DFT results

Ti2C (P-3m1) by rMS-RPBEl (remark: doubtful: it includes the strain energy of another functional's geometry) => energy relative to the Fd-3m phase 43.16 meV per atom
magnesium orthostannate (Pbam) by HSE06 (remark: doubtful: it includes the strain energy of another functional's geometry) => energy relative to the Fd-3m phase 8.92 meV per atom